DFT results

MACE-MPA-0 (machine-learned potential) gives 6H-carborundum (P63mc symmetry prior to optimization) a relative total energy (R3m phase taken as zero) of -0.48 meV atom⁻¹.

PBEsol predicts that KNbO3 in Pm-3m has a relative total energy (R3m phase taken as zero) of 6.05 meV atom⁻¹.

r2SCAN gives CdZnSe2 in P3m1 (remark: doubtful: it includes the strain energy of another functional's geometry) a relative total energy (R3m phase taken as zero) of 2.30 meV atom⁻¹.

LDA predicts that ordered Cd$_{0.5}$Zn$_{0.5}$O in P3m1 (remark: doubtful: it includes the strain energy of another functional's geometry) has a relative total energy (R3m phase taken as zero) of -5.87 meV atom⁻¹.

PBEsol gives CaBi$_2$O$_4$ in Imma (remark: doubtful: it includes the strain energy of another functional's geometry) a relative total energy (R3m phase taken as zero) of -23.69 meV atom⁻¹.

SCAN predicts that MgAl2O4 in Imma (remark: doubtful: it includes the strain energy of another functional's geometry) has a relative total energy (R3m phase taken as zero) of -9.79 meV atom⁻¹.

LDA gives nickel(II) selenide in P4/nmm (remark: doubtful: it includes the strain energy of another functional's geometry) a relative total energy (R3m phase taken as zero) of 94.03 meV atom⁻¹.

PBEsol gives ordered ZnSe$_{0.5}$Te$_{0.5}$ in P3m1 (remark: doubtful: it includes the strain energy of another functional's geometry) a relative total energy (R3m phase taken as zero) of 5.09 meV atom⁻¹.

LDA predicts that MgCdTe2 in I-42d (remark: doubtful: it includes the strain energy of another functional's geometry) has a relative total energy (R3m phase taken as zero) of 3.02 meV atom⁻¹.

AM05 gives cubic LN a relative total energy (R3m phase taken as zero) of 78.20 meV atom⁻¹.

PBEsol gives LiSbS$_2$ in P4/mmm a relative total energy (R3m phase taken as zero) of -116.8 meV atom⁻¹.

LDA predicts that MgZnO2 in P3m1 has a relative total energy (R3m phase taken as zero) of -21.13 meV atom⁻¹.

LDA predicts that trigonal GST-124 has a relative total energy (R3m phase taken as zero) of 91.97 meV atom⁻¹.

TPSS predicts that tausonite (strontium titanium oxide) (remark: doubtful: it includes the strain energy of another functional's geometry) has a relative total energy (R3m phase taken as zero) of -0.19 meV atom⁻¹.

rSCAN predicts that bismuth antimonide in Fm$\bar{3}$m (remark: doubtful: it includes the strain energy of another functional's geometry) has a relative total energy (R3m phase taken as zero) of 71.24 meV atom⁻¹.

SevenNet-l3i5 (machine-learned potential) gives bismuth manganese trioxide in P4mm (remark: doubtful: it includes the strain energy of another functional's geometry) a relative total energy (R3m phase taken as zero) of 30.35 meV atom⁻¹.

PET-OMat-S (machine-learned potential) gives germanium monotelluride in F$\bar{4}$3m a relative total energy (R3m phase taken as zero) of 264.3 meV atom⁻¹.

r2SCAN+D3(BJ) gives bismuth arsenide in F$\bar{4}$3m (remark: doubtful: it includes the strain energy of another functional's geometry) a relative total energy (R3m phase taken as zero) of 345.3 meV atom⁻¹.

PBEsol gives ordered Si$_{0.5}$Sn$_{0.5}$ in P6$_3$/mmc (remark: doubtful: it includes the strain energy of another functional's geometry) a relative total energy (R3m phase taken as zero) of 167.6 meV atom⁻¹.

r2SCAN+rVV10 gives GeSb$_2$S$_4$ in I$\bar{4}$m2 (remark: doubtful: it includes the strain energy of another functional's geometry) a relative total energy (R3m phase taken as zero) of 43.99 meV atom⁻¹.

PBEsol+D3(BJ) predicts that 4H-zinc(II) sulfide in P6$_3$mc (remark: doubtful: it includes the strain energy of another functional's geometry) has a relative total energy (R3m phase taken as zero) of 0.47 meV atom⁻¹.

PBEsol gives chalcopyrite silver indium ditelluride a relative total energy (R3m phase taken as zero) of -52.43 meV atom⁻¹.

PBE predicts that MoS2 in R-3m (remark: doubtful: it includes the strain energy of another functional's geometry) has a relative total energy (R3m phase taken as zero) of 276.7 meV atom⁻¹.

MACE-MPA-0 (machine-learned potential) predicts that O3-type NaVS$_2$ has a relative total energy (R3m phase taken as zero) of -10.96 meV atom⁻¹.

PBE gives orthorhombic barium titanium oxide a relative total energy (R3m phase taken as zero) of 0.47 meV atom⁻¹.

PET-OMat-S (machine-learned potential) gives alpha-GeSe in Pnma (remark: doubtful: it includes the strain energy of another functional's geometry) a relative total energy (R3m phase taken as zero) of 4.57 meV atom⁻¹.

MS2 predicts that ordered CdSe$_{0.5}$Te$_{0.5}$ in P3m1 has a relative total energy (R3m phase taken as zero) of 1.59 meV atom⁻¹.